Cu3Sn4 (No. 12)
functional: r2SCAN+rVV10
net magnetic moment μ: 0.00 μB per atom

tetragonal spinel lithium zinc niobate (No. 95)
functional: r²SCAN
net magnetic moment μ: 0.00 μB per atom

WSi15C16 (Cm)
functional: r²SCAN
net magnetic moment μ: 0.00 μB per atom

magnesium dichloride (MgCl2) (No. 229)
functional: r2SCAN+rVV10
net magnetic moment μ: 0.00 μB per atom

CoV2Se4 (No. 12)
functional: r²SCAN
remark: the magnetic order is undecided
net magnetic moment μ: 0.00 μB per atom

Fe7Ti3O15 (No. 2)
functional: r2SCAN+U
remark: the magnetic order is undecided
net magnetic moment μ: 0.16 μB per atom

Hf5BSb3 (No. 193)
functional: r²SCAN
net magnetic moment μ: 0.00 μB per atom

Zr4MnCu (No. 124)
functional: r²SCAN
net magnetic moment μ: 0.00 μB per atom